Computed values

compound & space group & case & functional & remark & result \\
\hline
NiAl2 & I4/mcm & - & HISS & - & density of states within about 0.2 eV of the Fermi level 0.246 states/eV per atom \\
CrB-type ScSi & Cmcm & -1% uniaxial strain along [010] & PBEsol & - & density of states within about 0.2 eV of the Fermi level 0.517 states/eV per atom; mean Fermi velocity 4.323 10⁵ m/s; energy relative to the unstrained cell 1.353 meV/atom; uniaxial stress, positive in tension -2.510 GPa \\
Fe$_{2}$CoIr$_{6}$ & #162 & +4.5% biaxial strain in (0001), no Poisson relaxation & PBEsol+SOC & - & density of states within about 0.2 eV of the Fermi level 1.089 states/eV per atom; largest spin moment on one atom 2.715 μB; largest orbital moment on one atom, in size 0.119 μB \\
Ta$_{2}$Cu & #11 & - & HSE06 & - & density of states within about 0.2 eV of the Fermi level 0.614 states/eV per atom \\
WRh & Pmma & -1.2% biaxial strain in the (010) plane & r2SCAN+SOC & - & density of states within about 0.2 eV of the Fermi level 0.680 states/eV per atom; mean Fermi velocity 5.192 10⁵ m/s; mean in-plane stress, positive in tension -8.302 GPa \\
ZrVW$_{4}$ & #216 & constrained to the ZrNbW$_{4}$ lattice & HISS & - & density of states within about 0.2 eV of the Fermi level 0.396 states/eV per atom \\
V$_{8}$Pd & #139 & P = 4.5 GPa & r2SCAN+SOC & - & density of states within about 0.2 eV of the Fermi level 0.979 states/eV per atom \\
BaAu2Ga2 & I4/mmm & +2.25% uniaxial strain along [001] & LDA (VWN) & - & density of states within about 0.2 eV of the Fermi level 0.574 states/eV per atom \\
BaGeAs & #187 & - & MS2 & doubtful & density of states within about 0.2 eV of the Fermi level 0.435 states/eV per atom; mean Fermi velocity 6.482 10⁵ m/s \\
HfVSn & #139 & - & rev-vdW-DF2 & - & density of states within about 0.2 eV of the Fermi level 0.649 states/eV per atom \\
PtAu$_{2}$In & #119 & - & HSEsol+SOC & - & density of states within about 0.2 eV of the Fermi level 0.252 states/eV per atom; mean Fermi velocity 10.95 10⁵ m/s \\
Sn$_{4}$N & #65 & - & WC & - & density of states within about 0.2 eV of the Fermi level 0.479 states/eV per atom \\
NbMoCu & #129 & - & PBEsol & - & density of states within about 0.2 eV of the Fermi level 0.820 states/eV per atom; shear modulus (Hill average) 60.72 GPa; Young's modulus (Hill average) 166.3 GPa; elastic constant C11 270.5 GPa; elastic constant C12 195.0 GPa; elastic constant C13 167.8 GPa \\
SnCoGe & #216 & - & PBEsol & - & density of states within about 0.2 eV of the Fermi level 0.529 states/eV per atom; mean Fermi velocity 5.617 10⁵ m/s; shear modulus (Hill average) 34.95 GPa; Young's modulus (Hill average) 95.64 GPa; elastic constant C11 183.8 GPa; elastic constant C12 89.48 GPa \\
beta-molybdenum monoboride & - & +1.2% (100) biaxial strain & HSEsol & - & density of states within about 0.2 eV of the Fermi level 0.341 states/eV per atom; mean Fermi velocity 7.504 10⁵ m/s; energy relative to the unstrained cell 6.201 meV/atom; mean in-plane stress, positive in tension 8.153 GPa \\
HfSn2Se6 & R-3 & +1.2% uniaxial strain along [11-20] & vdW-DF-cx & - & density of states within about 0.2 eV of the Fermi level 0.127 states/eV per atom \\
LaAg$_{2}$Al$_{2}$ & #139 & +0.75% (110) biaxial strain & SCAN+rVV10 & - & density of states within about 0.2 eV of the Fermi level 0.582 states/eV per atom; energy relative to the unstrained cell 0.856 meV/atom; mean in-plane stress, positive in tension 0.837 GPa \\
KAgBiCl6 & C2 & - & WC & doubtful: the average over energy may be far from the value at the Fermi level itself, and can even change the other way & density of states within about 0.2 eV of the Fermi level 0.603 states/eV per atom \\
PdAuAgIn & #119 & -3.6% biaxial strain in (100), no Poisson relaxation & r2SCAN & - & density of states within about 0.2 eV of the Fermi level 0.327 states/eV per atom; mean Fermi velocity 10.82 10⁵ m/s; energy relative to the unstrained cell 44.33 meV/atom; mean in-plane stress, positive in tension -12.70 GPa \\
TaSi & #109 & - & TM & - & density of states within about 0.2 eV of the Fermi level 0.830 states/eV per atom; mean Fermi velocity 2.422 10⁵ m/s \\
HfZr$_{2}$TiN$_{4}$ & #47 & - & HSE06 & - & density of states within about 0.2 eV of the Fermi level 0.278 states/eV per atom \\
Ta3NbAl4 & Pm & - & HSE06 & - & density of states within about 0.2 eV of the Fermi level 0.353 states/eV per atom \\
Ca$_{3}$Zn$_{2}$Ga & #123 & +1% biaxial strain in (100), no Poisson relaxation & PBEsol & - & density of states within about 0.2 eV of the Fermi level 0.534 states/eV per atom; energy relative to the unstrained cell 1.254 meV/atom; mean in-plane stress, positive in tension 0.872 GPa \\
1T-niobium(IV) telluride & #164 & P = 2 GPa & BEEF-vdW & - & density of states within about 0.2 eV of the Fermi level 0.693 states/eV per atom; mean Fermi velocity 4.276 10⁵ m/s \\
TaAg2In & P4mm & - & MS1 & - & density of states within about 0.2 eV of the Fermi level 0.378 states/eV per atom; mean Fermi velocity 5.668 10⁵ m/s \\
Nb$_{2}$Ni & #69 & - & PBEsol & - & density of states within about 0.2 eV of the Fermi level 0.813 states/eV per atom; mean Fermi velocity 4.551 10⁵ m/s; shear modulus (Hill average) 69.14 GPa; Young's modulus (Hill average) 185.9 GPa; Poisson's ratio (Hill average) 0.344; longitudinal speed of sound in a polycrystal 5.692 km/s \\
Ta2AlC MAX phase & P63/mmc & +2.4% biaxial strain in the (10-10) plane & SCAN+rVV10 & - & density of states within about 0.2 eV of the Fermi level 0.318 states/eV per atom; energy relative to the unstrained cell 18.47 meV/atom; mean in-plane stress, positive in tension 8.568 GPa \\
Cu$_{2}$PtAl$_{3}$ & #65 & - & r2SCAN & - & density of states within about 0.2 eV of the Fermi level 0.248 states/eV per atom \\
LuZn & Pm-3m & on the lattice of ZrZn & r2SCAN & - & density of states within about 0.2 eV of the Fermi level 0.720 states/eV per atom; mean Fermi velocity 4.544 10⁵ m/s; Drude plasma energy (mean over directions) 5.202 eV; resistivity times mean free path, ρλ (mean over directions) 9.989 10⁻¹⁶ Ω m² \\
PbSi$_{3}$C$_{3}$Sn & #6 & +2% biaxial strain in (001), no Poisson relaxation & r2SCAN & - & density of states within about 0.2 eV of the Fermi level 0.289 states/eV per atom; energy relative to the unstrained cell 9.956 meV/atom; mean in-plane stress, positive in tension 4.722 GPa \\
CoCrF6 & R-3 & on the lattice of CoWF6 & PBEsol & - & density of states within about 0.2 eV of the Fermi level 1.579 states/eV per atom; spin polarisation near the Fermi level 20.17 %; largest spin moment on one atom 2.821 μB \\
Ni2CuIn & P4/mmm & - & HSE12s & - & density of states within about 0.2 eV of the Fermi level 0.232 states/eV per atom; mean Fermi velocity 6.957 10⁵ m/s \\